DFT results

SrNiTeO6 in P312, (0001) biaxial strain, ε = +1.2% by DFT (PBEsol) (remark: doubtful) -> static dielectric constant κ 11.1
ordered Zn0.25Hg0.75Te in R3m by r2SCAN meta-GGA (remark: doubtful) -> lattice thermal conductivity at room temperature, averaged over x, y and z 0.925 W/(m·K), c-axis component of the lattice thermal conductivity tensor at room temperature 0.687 W/(m·K), κl,avg (300 K, no isotope scattering) 0.929 W/(m·K)
ordered Hg0.375Mg0.625S0.625Se0.375 in P3m1 by PET-MAD-S 1.6 (machine-learned potential) (remark: without LO-TO splitting) -> highest optical phonon frequency at Γ 381 cm-1
ordered Ba0.5Sr0.5C2 in P-1 by optB88-vdW (remark: doubtful: it includes the strain energy of another functional's geometry) -> E_f -0.20 eV per atom
ordered YOCl0.5Br0.5 in P4mm, at the lattice parameters of La2O2ClBr by r2SCAN meta-GGA -> theoretical band-gap energy 4.78 eV
CaMg2Al2Se6 in P1 by rSCAN (remark: doubtful: it includes the strain energy of another functional's geometry) -> alloy formation enthalpy from the R3 parent compounds Mg3Al2Se6 and Ca3Al2Se6 17.93 meV atom⁻¹
W2TaSi6 in Fmmm by r2SCAN meta-GGA -> mass density 9.620 g/cm^3, mean nearest-neighbor separation 2.619 Å, lattice constant a 4.570 Å, unit-cell parameter b 7.905 Å, unit-cell edge length c 13.71 Å, mean distance d_avg of the 10 nearest atoms from the Ta site 2.639 Å
YNbO4 in Cmmm by r2SCAN+D3(BJ) -> hole effective mass mh* harmonically averaged over directions 2.249 m_0
Al2TaC3 in P-3m1 by rev-vdW-DF2 (remark: without LO-TO splitting) -> highest optical phonon frequency at Γ 664 cm-1
IBr in Cmcm by MVS -> theoretical band-gap energy 2.12 eV
ScAl2Si in Cmcm by DFT (PBEsol) -> density of states within about 0.2 eV of the Fermi energy 0.499 states/eV per atom, Hill shear modulus 54.20 GPa, Young's modulus (Voigt–Reuss–Hill average) 136.7 GPa, VRH Poisson's ratio 0.261, longitudinal wave speed cL in a polycrystal 7.301 km/s, S-wave velocity of the polycrystalline material 4.153 km/s
As2SO in P-1 by OFR2 -> density of states within about 0.4 eV of the Fermi energy 0.162 states/eV per atom